Within PBEsol, cubic Hf6Al2N (Fm-3m, #225) is found to have a ν_H of 0.333, an aggregate compressional wave velocity V_P of 4.240 km s⁻¹, an aggregate shear-wave velocity V_S of 2.123 km s⁻¹ and a Debye temperature (elastic) of 269.6 K.
The neutral V(Ge) defect (site 6 of 8) in monoclinic Sn5Ge8Si (Cm, #8) (42-atom supercell, elemental reference states) was studied in PET-MAD-S 1.6 (machine-learned potential), where its formation energy E_f equals 1.62 eV.
The (100) surface of HgS (Pmmn) (6.3 Å film) was studied in r²SCAN, where its surface energy γ equals 0.25 J m⁻².
trigonal PdAuSb2 (P-3m1, #164) was studied in r2SCAN+SOC, where its average DOS within approximately ±0.2 eV of the Fermi level equals 0.405 states/eV per atom and its average Fermi velocity equals 7.595 10⁵ m/s.
Within mBEEF, the (110) surface of Hf2Pt2InSb (I-42d) (8.9 Å film) (remark: doubtful: it includes the strain energy of another functional's geometry) is found to have a surface energy γ of 1.84 J m⁻².
Within r2SCAN0, the neutral V(P) defect (site 2 of 3) in orthorhombic In2PAs (Pmm2, #25) (cell size N_atoms = 32) (remark: doubtful) is found to have a total magnetization of the cell of 0.500 Bohr magnetons and a maximum site-projected spin moment of 0.089 Bohr magnetons.
Within r2SCAN+SOC, rhombohedral Ga3Al2N3P2 (R3m, #160) (remark: doubtful: it includes the strain energy of another functional's geometry) is found to have a formation energy from the elements of -0.53 eV/atom.
The S(O) defect (next to 2 Hf, 1 Mg and 1 Zn) in orthorhombic MgZnHfO4 (Imma, #74) (on 1 of 16 sublattice sites) was studied in DD-RSH-CAM, where its computed widest gap in the density of states around E_F equals 5.371 eV and its computed energy gap between occupied and unoccupied states equals 5.371 eV.